Ni at the Ti position in anatase TiO₂ (I4₁/amd, tetragonal) (charge +1, spin 1/2, about Cs symmetry, nucleus: Ti with 6 O at 1.87 to 2.39 Å, 2.39 Å from the atom with the most spin) was studied in r2SCAN on HSE06 geometries (remark: hardly checked against measurements for such a metal; a lower, rearranged state exists; in a test radical the isotropic part was over 25% off the all-electron value), where its isotropic HFCC of titanium-47 equals 1.71 MHz and its A_dip(⁴⁷Ti) (A∥ = A_iso + 2A_dip) equals 0.07 MHz. A complex of P at the Si position and Ti at the Si position in 4H-SiC (4H polytype, charge 0, spin 1/2, on the quasi-cubic site of Si and the quasi-cubic site of Si, about C1 symmetry, nucleus: Ti with 4 C at 2.02 to 2.11 Å, part of the defect and with the most spin) was studied in r2SCAN on HSE06 geometries (remark: transition-metal guests' couplings missed their lab check; much of the isotropic part may be the PAW potential's error; the orbital term is left out, and may be large; in a test radical the isotropic part was over 25% off the all-electron value), where its isotropic HFCC of titanium-47 equals 11.3 MHz. A complex of Ti at the Hf position and a native O interstitial in ferroelectric orthorhombic HfO₂ (charge +1, spin 1/2, about C1 symmetry, nucleus: Ti with 8 O at 1.91 to 2.70 Å, part of the defect, 2.16 Å from the atom with the most spin) was studied in r2SCAN on HSE06 geometries (remark: transition-metal guests' couplings missed their lab check; this charge is never the stable one; the electron may be partly the host's own; in a test radical the isotropic part was over 25% off the all-electron value), where its isotropic HFCC of titanium-47 equals 2.48 MHz and its A_dip(⁴⁷Ti) (A∥ = A_iso + 2A_dip) equals 0.25 MHz. Ni at the Ti position in tetragonal SrTiO₃ (I4/mcm, tetragonal) (charge -1, spin 1/2, about C1 symmetry, nucleus: Ti with 6 O at 1.84 to 2.04 Å, 3.88 Å from the atom with the most spin, mean of 2 alike) was studied in PBEsol on HSE06 geometries (remark: hardly checked against measurements for such a metal; some of the distortion may be the host's own), where its isotropic HFCC of titanium-47 equals -8.93 MHz and its A_dip(⁴⁷Ti) (A∥ = A_iso + 2A_dip) equals -1.47 MHz. O on N's site next to Ti on Al's site in wurtzite AlN (P63mc) (charge +1, spin 1/2, about Cs symmetry, nucleus: Ti with 3 N at 1.94 to 2.07 Å and 1 O at 2.10 Å, part of the defect and with the most spin) was studied in hybrid DFT (HSE06) (remark: transition-metal guests' couplings missed their lab check; much of the isotropic part may be the PAW potential's error; the orbital term is left out, and may be large), where its isotropic HFCC of titanium-47 equals 40.8 MHz. A complex of Ti at the Hf position and a vacant O site in zircon-type HfSiO₄ (charge -2, spin 1, about Cs symmetry, nucleus: Ti with 6 O at 2.21 to 2.55 Å, part of the defect and with the most spin) was studied in r2SCAN on HSE06 geometries (remark: transition-metal guests' couplings missed their lab check; much of the isotropic part may be the PAW potential's error; the orbital term is left out, and may be large; in a test radical the isotropic part was over 25% off the all-electron value), where its isotropic HFCC of titanium-47 equals 14.7 MHz. Within PBEsol on HSE06 geometries, a complex of La at the Zr position and Ti at the Hf position in ordered Hf₀.₅Zr₀.₅O₂ (Pc, monoclinic) (polar orthorhombic phase, Hf and Zr in alternate (001) planes, charge 0, spin 1/2, about C1 symmetry, nucleus: Ti with 7 O at 1.82 to 2.59 Å, part of the defect, 2.59 Å from the atom with the most spin) (remark: transition-metal guests' couplings missed their lab check; a lower, rearranged state exists) is found to have an isotropic HFCC of titanium-47 of 0.86 MHz and an A_dip(⁴⁷Ti) (A∥ = A_iso + 2A_dip) of 0.13 MHz.